| formula | space group | system | functional | E_f [eV per atom] |
|---|---|---|---|---|
| W2Fe4MgBa5KRbO19 | P3m1 | - | DFT-r2SCAN | -2.50 |
| Al3O5H | Cc | - | DFT-r2SCAN | -2.77 |
| MoSnN2 | P63/mmc | - | r2SCAN+rVV10 | -0.32 |
| WVSi2 | P4/nmm | - | DFT-r2SCAN | -0.27 |
| V3Cr2N3 | I4/mmm | spin-unpolarized | DFT-r2SCAN | -0.85 |
| Ta3SiBi2 | P-1 | - | DFT-r2SCAN | -0.25 |
| Ni3B7O13Br | F-43c | - | DFT-r2SCAN | -2.19 |
| Co3Y | R-3m | - | revTPSS | -0.11 |
| hexagonal perovskite Ta4Ba5O15 | - | - | DFT-r2SCAN | -3.31 |
| Mn2VS4 | I4/mmm | - | r2SCAN+rVV10 | -0.98 |
| GeIr2O6 | P21/c | - | DFT-r2SCAN | -1.23 |
| Cu3BO3 | C2/m | - | r2SCAN+rVV10 | -1.12 |
| LiAl3B6O16H4 | R3m | - | DFT-r2SCAN | -2.43 |
| Fe6SiAs2 | P-62m | - | DFT-r2SCAN | -0.05 |
| Mg3GeO5 | P21/m | - | DFT-r2SCAN | -2.66 |
| SnMgO | P4/mmm | spin-unpolarized | r2SCAN+rVV10 | -1.95 |
| GaPtSi2 | R-3m | - | DFT-r2SCAN | -0.31 |
| Tc7SiO24 | R-3 | - | DFT-r2SCAN | -1.48 |
| GaAuSiO5 | Pmma | - | DFT-r2SCAN | -1.76 |
| CuIrSi2 | C2/c | - | DFT-PBEsol | -0.43 |
| MnAlO5B | P-1 | - | r2SCAN+U | -2.56 |
| Ni3VO5 | P63/mmc | - | r2SCAN+U | -1.50 |
| AlGa2Ru4Cr | R-3m | - | DFT-r2SCAN | -0.35 |
| ZrPdCa2O6 | P4/mmm | - | DFT-r2SCAN | -2.34 |